First-principles data

PET-OMat-S (machine-learned potential) gives L12 PtNi3 in Pm-3m (+1.2% shear strain between [110] and [001]) an energy relative to the unstrained cell of 0.640 meV/atom and a shear stress of 1.414 GPa.

PBEsol gives P2-type sodium cobalt oxide (applied [1-100]–[0001] shear of +4.5%) an energy relative to the unstrained cell of 3.554 meV/atom and a shear stress of 2.662 GPa.

PBEsol predicts that Cl5 Cs2 In1 in P4/mmm ([100] axis strained uniaxially by +0.5%) has an energy relative to the unstrained cell of 0.051 meV/atom and a uniaxial stress, positive in tension of 0.093 GPa.

SOGGA11 predicts that K2NiF4-type strontium orthotitanate (applied [110]–[001] shear of +3%) has an energy relative to the unstrained cell of 2.439 meV/atom and a shear stress of 1.812 GPa.

r2SCAN gives beta-lithium orthotantalate ([100] axis strained uniaxially by -3%) an energy relative to the unstrained cell of 2.964 meV/atom and a uniaxial stress, positive in tension of -2.996 GPa.

GFN1-xTB (tight binding) gives Pb5 Se6 Sn1 in P-3m1 ([0001] axis strained uniaxially by +3%) an energy relative to the unstrained cell of 3.660 meV/atom and a uniaxial stress, positive in tension of 1.586 GPa.

rVV10 gives C<sub>12</sub>H<sub>8</sub>O<sub>4</sub>S<sub>4</sub> in C222<sub>1</sub> ((001) biaxial strain, ε<sub>∥</sub> = +2.4%, ε<sub>⊥</sub> = 0) an energy relative to the unstrained cell of 2.125 meV/atom and a mean in-plane stress, positive in tension of 1.090 GPa.

MACE-MPA-0 (machine-learned potential) predicts that Ga1 Mg1 Ni1 O4 in Imma (-0.5% isotropic strain within the (100) plane) has an energy relative to the unstrained cell of 0.483 meV/atom and a mean in-plane stress, positive in tension of -1.507 GPa.

PET-MAD-S 1.6 (machine-learned potential) predicts that As1 Cu3 S4 in P-43m (+1% isotropic strain within the (111) plane) has an energy relative to the unstrained cell of 1.825 meV/atom and a mean in-plane stress, positive in tension of 1.529 GPa.

PBEsol gives Al3 Co6 Hf2 Mo1 in P4/mmm (+2.4% isotropic strain within the (001) plane) (remark: doubtful) an energy relative to the unstrained cell of 11.98 meV/atom.

PET-OMAD-S (machine-learned potential) gives orthorhombic nickel germanide in Pnma (+2% isotropic strain within the (001) plane) an energy relative to the unstrained cell of 6.611 meV/atom and a mean in-plane stress, positive in tension of 3.878 GPa.

PBEsol gives La3 Lu1 O9 Sc2 in P3m1 (-3% isotropic strain within the (0001) plane) an energy relative to the unstrained cell of 20.86 meV/atom and a mean in-plane stress, positive in tension of -8.166 GPa.

PET-OMat-S (machine-learned potential) gives Mo3 Nb3 W2 in Immm ((001) biaxial strain, ε<sub>∥</sub> = +2%, ε<sub>⊥</sub> = 0) an energy relative to the unstrained cell of 20.44 meV/atom and a mean in-plane stress, positive in tension of 9.344 GPa.

MEAM (force field) gives Co3Pt in I4/mmm (-1.5% uniaxial strain along [001]) an energy relative to the unstrained cell of 1.353 meV/atom and a uniaxial stress, positive in tension of -2.282 GPa.

MACE-MPA-0 (machine-learned potential) predicts that rutile vanadium dioxide in P4<sub>2</sub>/mnm ([110] axis strained uniaxially by -2.25%) has an energy relative to the unstrained cell of 4.989 meV/atom and a uniaxial stress, positive in tension of -6.987 GPa.

LDA predicts that Sr2Rh2GeSi in P4mm (-2% biaxial strain in the (001) plane) (remark: doubtful: it relaxed to a cell whose proportions differ from the given one's by over 8%) has an energy relative to the unstrained cell of 6.931 meV/atom and a mean in-plane stress, positive in tension of -2.708 GPa.

r2SCAN gives tetragonal LaVO4 in I41/amd (+2.25% biaxial strain in the (001) plane) an energy relative to the unstrained cell of 8.008 meV/atom and a mean in-plane stress, positive in tension of 3.799 GPa.

PBEsol predicts that pyrochlore bismuth stannate (-1% isotropic strain within the (110) plane) has an energy relative to the unstrained cell of 2.622 meV/atom and a mean in-plane stress, positive in tension of -2.871 GPa.

vdW-DF gives 6H-zinc sulphide in P6<sub>3</sub>mc (+1% isotropic strain within the (10-10) plane) an energy relative to the unstrained cell of 1.348 meV/atom and a mean in-plane stress, positive in tension of 1.090 GPa.

HSE06 predicts that SC16 gallium arsenide (ε = -4.5% along [111], all other strain components zero) has an energy relative to the unstrained cell of 20.17 meV/atom and a uniaxial stress, positive in tension of -6.968 GPa.

MACE-MPA-0 (machine-learned potential) gives ordered Sn<sub>0.1</sub>Ge<sub>0.3</sub>Si<sub>0.6</sub> in Imm2 (applied [001]–[010] shear of +2.25%) an energy relative to the unstrained cell of 1.367 meV/atom and a shear stress of 0.872 GPa.

SevenNet-0 (machine-learned potential) gives Cu6Sn in R-3m (+2.25% biaxial strain in the (10-10) plane, other dimensions held) an energy relative to the unstrained cell of 9.708 meV/atom and a mean in-plane stress, positive in tension of 4.899 GPa.

MACE-MPA-0 (machine-learned potential) gives Mg2Ti2Ir2InAl in P-4m2 (+1% biaxial strain in the (001) plane, other dimensions held) an energy relative to the unstrained cell of 3.112 meV/atom and a mean in-plane stress, positive in tension of 3.019 GPa.

rVV10 predicts that InN in F-43m (+4.5% shear strain between [110] and [001]) has an energy relative to the unstrained cell of 7.738 meV/atom and a shear stress of 3.390 GPa.